Computed values

We ran SevenNet-l3i5 (machine-learned potential) on a (001) slab of C49 TiSi2 (film thickness 9.0 Å) and found that its specific surface energy is 1.81 J/m^2.
When a (11-20) slab of wurtzite InN (film thickness 7.2 Å) is calculated with B3LYP, the ionization potential (IP) is 6.05 eV.
We ran r2SCAN on a neutral N vacancy in zinc blende ScN [F-43m] (32-site supercell) and found that its average nearest-neighbor outward relaxation at the defect site is 0.067 Å and its maximum atomic displacement in the host lattice is 0.067 Å.
We ran PBE on the barium tantalum sulfide BaTaS3 [P6_3/mmc] and found that its lattice parameter a is 6.936 Å, its lattice constant c is 5.733 Å, its density ρ is 5.764 g/cm3, its avg. NN distance r_NN is 2.690 Å and its min. internuclear distance is 2.495 Å. In experiments on BaTaS3 (P63/mmc), a = 6.826, c = 5.776 Å (2H-BaNiO3 type) and the density is 5.8 g/cm³ (hexagonal, BaVS3 type).
We ran PBE on As incorporated on the Sn sublattice (next to 2 Si and 2 Sn) in ordered Si0.5Ge0.125Sn0.375 [P2] (substituted fraction x = 1/12) (remark: doubtful) and found that its density of states within about 0.4 eV of the Fermi energy is 0.151 states/eV per atom.
We ran PBEsol+D3 on a (100) slab of ordered MgSe0.4Te0.6 [C2/m] (film thickness 13.7 Å) and found that its electron affinity χ is 3.99 eV.
When the potassium scandium oxide KScO2 [R-3m] is calculated with PBEsol, the lattice parameter a is 3.206 Å, the lattice constant c is 18.20 Å, the density ρ is 3.568 g/cm3, the avg. NN distance r_NN is 2.281 Å and the min. internuclear distance is 2.145 Å. In the lab, it shows a = 3.22, c = 18.3 Å (α-NaFeO2 type, powder) and a density of 3.46 g/cm³ (α-NaFeO2 type, powder).
We ran rev-vdW-DF2 on a sheet of Sn4SSe2Te [Pm] (1 layer) and found that its avg. NN distance r_NN is 2.755 Å, its thickness d from the bottommost to the topmost atom is 8.528 Å, its lattice parameter a is 4.243 Å and its lattice parameter b is 4.550 Å.
We ran PBEsol on hexagonal ZnTe [P6_3mc] and found that its lattice parameter a is 4.279 Å, its lattice constant c is 7.043 Å, its density ρ is 5.739 g/cm3, its avg. NN distance r_NN is 2.626 Å and its min. internuclear distance is 2.626 Å. In the lab, it shows a = 4.31, c = 7.09 Å (hexagonal high-temperature form, high-temperature form, above 430 C). In the lab, ZnTe (zincblende, F-43m) shows a density of 5.639 g/cm³.
When ordered AlP0.2As0.8 [Cm] is calculated with PBE (remark: doubtful: it includes the strain energy of another functional's geometry), the ΔH_f is -0.51 eV per atom.
When a two-dimensional (2D) nanosheet of MnPSe3 [C2/m] (2-layer slab) is calculated with rev-vdW-DF2, the avg. NN distance r_NN is 2.322 Å, the thickness d from the bottommost to the topmost atom is 10.02 Å and the average layer-to-layer distance is 6.648 Å.
We ran PBE on a neutral Si vacancy (6-fold site) in ordered Ge1.5Si1.5N4 [R-3m] (28-site supercell) (remark: doubtful) and found that its total spin magnetic moment of the cell is 3.956 μ_B and its largest single-site spin moment (m_max) is 0.370 μ_B.